Calculations on RbAg3In2 (Cmcm) with DFT-r2SCAN yield a bulk modulus B of 40 GPa.
With r2SCAN+rVV10, we obtain for AlICl2(0 1 0) surface (C2/m) a surface energy per unit area of 0.09 J m⁻².